First-principles data

A sheet of alpha-MoO3 (space group Pnma) (1 layer) was studied in GLLB-SC, where its electron band mass equals 0.69 m_e.
MnS (space group R3̄m) was studied in PBEsol, where its a equals 3.573 angstrom and its cell length c equals 8.654 angstrom.